First-principles data

We ran r2SCAN on Ra2OsH6 [Fm-3m] and found that its splitting of the top two valence bands is 0.00 eV.
When orthorhombic strontium molybdenum nitride Sr2Mo2N5 [Pmm2] is calculated with r2SCAN, the Sr 4d partial density of states at the Fermi level per eV per Sr atom is 0.13, the Mo 4d partial density of states at the Fermi level per eV per Mo atom is 0.77 and the N 2p partial density of states at the Fermi level per eV per N atom is 0.11.
We ran r2SCAN on rhombohedral dysprosium molybdenum sulfide DyMo6S8 [R-3] and found that its Im ε_inter at ħω = 0.5 eV is 7.6, its Im ε_inter at ħω = 0.75 eV is 3.1, its Im ε_inter at ħω = 1 eV is 2.2, its Im ε_inter at ħω = 1.25 eV is 1.7, its Im ε_inter at ħω = 1.5 eV is 4.7 and its Im ε_inter at ħω = 2 eV is 15.
When monoclinic CaCo2Si4O12 [C2] is calculated with r2SCAN+U, the bandgap pressure coefficient α_P is 3.0 meV/GPa, the calculated hydrostatic deformation potential of the gap (dE_g/dlnV) is -0.36 eV, the calculated direct-gap volume deformation potential a_V is -0.36 eV, the d ln μ/d ln V of the magnetic moment μ is 0.05 and the bulk modulus −V(∂P/∂V) is 120 GPa.
When rhombohedral cesium thallium chloride CsTlCl2 [R-3m] is calculated with HSE06, the calculated min. direct gap is 4.70 eV, the calculated energy gap including spin-orbit interaction is 4.24 eV and the calculated min. direct gap (incl. SOC) is 4.51 eV.
When orthorhombic scandium platinum germanide Sc4PtGe3 [Pmm2] is calculated with r2SCAN, the volume per atom is 19.2 Å³ per atom.
When trigonal WMoTe2Se2 [P3m1] is calculated with r2SCAN+rVV10, the elastic shear modulus is 34.0 GPa, the Young's modulus of elasticity is 81.8 GPa, the Poisson's ratio is 0.20, the crystal density is 8.33 g/cm^3, the bulk modulus −V(∂P/∂V) is 36.8 GPa and the universal elastic anisotropy (A_U) is 3.0.
When orthorhombic intermetallic Zr3Cu2Zn [Cmmm] is calculated with r2SCAN, the volume per atom is 17.7 Å³ per atom.